First-principles data

Compound & Space group & Case & Method & Computed band gap [eV] \\
\hline
ZnWN2 & P63/mmc & -2.25% biaxial strain in the (10-10) plane, other dimensions held & LDA & 0.41 \\
Mg3Zn2O5 & Immm & - & rMGGAC & 3.54 \\